DFT results

Calculations on monoclinic NbWAl₆ (010) in #12 (film thickness 9.7 Å) with AM05 yield a density of states within about 0.2 eV of the Fermi energy of 0.319 states/eV per atom.

With HLE17, we obtain for tetragonal Zr₂AgIn (110) in #123 (film thickness 8.8 Å) (remark: doubtful) a density of states within about 0.2 eV of the Fermi energy of 1.369 states/eV per atom.

With DFT (LDA), we obtain for monoclinic Zr₅S₂ (001) in #15 (film thickness 15.9 Å) a density of states within about 0.2 eV of the Fermi energy of 0.847 states/eV per atom.

Calculations on orthorhombic TiNbMo₅ in #42 with HISS yield a density of states within about 0.2 eV of the Fermi energy of 0.598 states/eV per atom.

With hybrid DFT (HSE06), we obtain for the (100) surface of Ca2Au2Al in C2/c (19.7 Å film) a density of states within about 0.2 eV of the Fermi energy of 0.440 states/eV per atom.

With BEEF-vdW, we obtain for monoclinic Ta₃Nb₂VC₆ (010) in #12 (film thickness 14.0 Å) a density of states within about 0.2 eV of the Fermi energy of 0.480 states/eV per atom.

Calculations on inverse Heusler Fe₂NiGa (110) (film thickness 6.0 Å) with DFT (PBEsol) yield a density of states within about 0.2 eV of the Fermi energy of 0.845 states/eV per atom and a largest on-site spin moment of 2.742 μB.

Calculations on hexagonal IrCo (11-20) in #187 (film thickness 4.0 Å) with HISS yield a density of states within about 0.2 eV of the Fermi energy of 0.156 states/eV per atom, a spin polarization near EF of 0.86 % and a largest on-site spin moment of 2.480 μB.

Calculations on rhombohedral BaNi₂Si (10-10) in #166 (film thickness 11.6 Å) with DFT (r2SCAN) yield a density of states within about 0.2 eV of the Fermi energy of 0.664 states/eV per atom.

Calculations on monoclinic Au₅In (110) in #10 (film thickness 11.4 Å) with WC (remark: doubtful: the cells may differ in a second way, such as a distortion that only some of them made, so their differences needn't come from the stated change) yield a density of states within about 0.2 eV of the Fermi energy of 0.252 states/eV per atom.

With DFT (PBEsol), we obtain for rhombohedral Sc₂BiSe (11-20) in #160 (film thickness 7.8 Å) a density of states within about 0.2 eV of the Fermi energy of 0.542 states/eV per atom.

With HISS, we obtain for hexagonal YPt₂Sn (10-10) in #194 (film thickness 7.8 Å) a density of states within about 0.2 eV of the Fermi energy of 0.517 states/eV per atom.